Simulation summary

Formula & Space group & Functional & Result \\
\hline
tetragonal Zr₂Pt₂AlBi & No. 122 & r²SCAN & shortest Zr–Pt distance 2.65 angstrom; shortest Pt–Al distance 2.68 angstrom; shortest Pt–Bi distance 2.83 angstrom \\
Ba13Nb14O42 & P-1 & r²SCAN & shortest Nb–O distance 2.02 angstrom; shortest Ba–O distance 2.84 angstrom \\
CaBe2Ge2-type SrPd₂Sb₂ & - & r²SCAN & shortest Pd–Sb distance 2.65 angstrom; shortest Sr–Pd distance 3.49 angstrom \\
Sr3NiAg & C2/m & r²SCAN & nearest-neighbour spacing d(Ni–Ni) 2.26 angstrom; shortest Sr–Ni distance 2.88 angstrom; nearest-neighbour spacing d(Ag–Ag) 2.92 angstrom; shortest Sr–Ag distance 3.26 angstrom \\
Ni3Pd3Pt2 & Immm & r²SCAN & shortest Ni–Pd distance 2.60 angstrom; shortest Ni–Pt distance 2.64 angstrom \\
orthorhombic Cd₃(BO₃)(PO₄) & No. 33 & r²SCAN & shortest B–O distance 1.38 angstrom; shortest P–O distance 1.54 angstrom; shortest Cd–O distance 2.20 angstrom \\
hexagonal NbCrP & No. 189 & r²SCAN & shortest Cr–P distance 2.35 angstrom; shortest Nb–P distance 2.60 angstrom \\
orthorhombic BaSrAuSi₃ & No. 69 & r²SCAN & nearest-neighbour spacing d(Si–Si) 2.39 angstrom; shortest Au–Si distance 2.44 angstrom; shortest Ba–Si distance 3.39 angstrom; shortest Sr–Au distance 3.44 angstrom \\
triclinic Bi₆TcO₁₂ & No. 2 & r²SCAN & shortest Tc–O distance 1.82 angstrom; shortest Bi–O distance 2.13 angstrom \\
orthorhombic CsPaOsO₆ & No. 74 & r²SCAN & shortest Os–O distance 1.87 angstrom; shortest Pa–O distance 2.15 angstrom; shortest Cs–O distance 3.36 angstrom \\
tetragonal Ba₂Sr₄Bi₃F₂ & No. 139 & r2SCAN+rVV10 & shortest Sr–F distance 2.58 angstrom; shortest Ba–F distance 3.03 angstrom; shortest Sr–Bi distance 3.40 angstrom \\
NiPt9Cu2 & P4/mmm & r²SCAN & shortest Ni–Pt distance 2.72 angstrom; nearest-neighbour spacing d(Pt–Pt) 2.72 angstrom; shortest Pt–Cu distance 2.73 angstrom \\
tetragonal YCuAuSi₂ & No. 119 & r²SCAN & nearest-neighbour spacing d(Si–Si) 2.31 angstrom; shortest Au–Si distance 2.47 angstrom; shortest Cu–Si distance 2.47 angstrom; shortest Y–Si distance 3.10 angstrom \\
monoclinic Pd₃Ag₈ & No. 12 & r²SCAN & nearest-neighbour spacing d(Ag–Ag) 2.82 angstrom; shortest Pd–Ag distance 2.84 angstrom; nearest-neighbour spacing d(Pd–Pd) 2.84 angstrom \\
orthorhombic ScZrZnIn & No. 47 & r²SCAN & shortest Sc–Zn distance 3.04 angstrom; shortest Zr–In distance 3.04 angstrom \\
AuRhBr4 & C2/c & r2SCAN+rVV10 & shortest Au–Br distance 2.40 angstrom; shortest Rh–Br distance 2.49 angstrom \\
tetragonal BaEu & No. 129 & r²SCAN & nearest-neighbour spacing d(Eu–Eu) 3.76 angstrom; nearest-neighbour spacing d(Ba–Ba) 4.22 angstrom \\
monoclinic K₃Na(SeO₄)₂ & No. 15 & r²SCAN & shortest Se–O distance 1.63 angstrom; shortest Na–O distance 2.35 angstrom; shortest K–O distance 2.58 angstrom \\
trigonal TbHoCF₂ & No. 156 & r²SCAN & shortest Ho–F distance 2.36 angstrom; shortest Tb–F distance 2.39 angstrom; shortest Ho–C distance 2.51 angstrom \\
tetragonal Ti₃Mn₂In & No. 123 & r²SCAN & shortest Ti–Mn distance 2.51 angstrom; shortest Ti–In distance 2.95 angstrom \\
tetragonal NiPd₄Cu₃ & No. 123 & r²SCAN & shortest Ni–Pd distance 2.58 angstrom; shortest Pd–Cu distance 2.58 angstrom \\
monoclinic CaNi₂PaO₆ & No. 4 & r2SCAN+U & shortest Ni–O distance 1.85 angstrom; shortest Pa–O distance 2.10 angstrom; shortest Ca–O distance 2.21 angstrom \\
monoclinic Zr₂Se₃ & No. 9 & r²SCAN & shortest Zr–Se distance 2.60 angstrom \\
orthorhombic RbK₂AgBr₄ & No. 63 & r2SCAN+rVV10 & shortest Ag–Br distance 2.69 angstrom; shortest K–Br distance 3.16 angstrom; shortest Rb–Br distance 3.47 angstrom \\
orthorhombic Zr(O₂)(SO₄) & No. 62 & r²SCAN & shortest S–O distance 1.46 angstrom; nearest-neighbour spacing d(O–O) 1.50 angstrom; shortest Zr–O distance 2.12 angstrom \\
Ga5P3Te3 & Pmm2 & r2SCAN+rVV10 & shortest Ga–P distance 2.36 angstrom; shortest Ga–Te distance 2.57 angstrom \\
tetragonal ScZr₂InB & No. 123 & r²SCAN & shortest Sc–B distance 2.32 angstrom; shortest Zr–B distance 2.33 angstrom; shortest Zr–In distance 3.29 angstrom \\
HfTa2Te6 & C2/m & r2SCAN+rVV10 & shortest Ta–Te distance 2.75 angstrom; shortest Hf–Te distance 2.84 angstrom \\
1T-CoSe₂ & - & r2SCAN+rVV10 & shortest Co–Se distance 2.35 angstrom \\
monoclinic K₃ErCl₆ & No. 14 & r2SCAN+rVV10 & shortest Er–Cl distance 2.57 angstrom; shortest K–Cl distance 2.96 angstrom \\
monoclinic Pt₆CuZn₃ & No. 11 & r²SCAN & shortest Pt–Cu distance 2.56 angstrom; shortest Pt–Zn distance 2.59 angstrom; nearest-neighbour spacing d(Pt–Pt) 2.70 angstrom \\
tetragonal CrRh₅Zn₂ & No. 139 & r²SCAN & shortest Rh–Zn distance 2.63 angstrom; shortest Cr–Rh distance 2.64 angstrom; nearest-neighbour spacing d(Rh–Rh) 2.64 angstrom \\